| compound | space group | case | theory | result |
|---|---|---|---|---|
| Sn4CGe3 | Amm2 | - | HSE | volume 25.6 A^3/atom |
| EuZn2GaSi | I4mm | - | HISS | calculated E_gap 0.00 eV |
| La4CuIn3 | Pmm2 | -1% uniaxial strain along [010] | PET-OMat-S (machine-learned potential) | frequency of the lowest Γ-point optical mode (negative values denote imaginary frequencies) 20.03 cm⁻¹ |
| HgPdAu6 | I4/mmm | - | GGA-PBEsol | compression modulus 166 GPa |
| SnSi7 | R3 | +1.5% biaxial strain in the (0001) plane | HSE | E_strained − E_unstrained 4.539 meV per atom; avg. in-plane stress (+ = tension) 2.407 GPa |
| Pd2In3 | P-3m1 | -1.2% uniaxial strain along [0001] | HSE | frequency of the lowest Γ-point optical mode (negative values denote imaginary frequencies) 87.94 cm⁻¹ |
| Sr2As2O2Te2Se | C2/m | - | AK13 | direction-averaged optical dielectric constant 12.38; directionally averaged long-wavelength refractive index 3.518 |
| Nb2AsP | Pc | +5.4% shear strain between [100] and [010] | vdW-DF3-opt1 | E_strained − E_unstrained 11.64 meV per atom; tangential stress 4.214 GPa |